First-principles data

Formula & System & Functional & Remark & E$_B$(N 1s) (adsorbate-free surface E$_{vac}$ = 0, calibrated to one experimental line) [eV] \\
\hline
aminated (001)-oriented monoclinic HfO$_2$ with surface densities of 3.8 nm⁻² for bridging NH$_2$ and 3.8 nm⁻² for bridging OH & surface N atom (bonded to H and 2 Hf, and to Cl of the adsorbate; level with the adsorbate-free surface's top heavy atom) beside reacted Cl2 (split into Cl (on Hf) and Cl (on N)), coverage 0.95 per nm² & PBEsol ΔSCF on r2SCAN+rVV10 geometries & its lab check passed, but had no case like this; the surface is metastable, as it has a lower form; other products may be lower & 403.19 \\